Simulation summary

HSE06 gives interstitial H near the interfaces of the Si(001)/SiO₂/ZrO₂ stack (depth 1.4 Å into a-ZrO₂ from the second SiO₂–ZrO₂ interface (interface 3), q = +1: 1 O neighbours, q = -1: 2 Zr neighbours) (remark: one site in one model; the H stays a proton, with its electrons on the stack's own atoms; this method missed its lab check) an A_iso(91Zr) of the atom with the highest spin population, q = 0 of 4.3 MHz.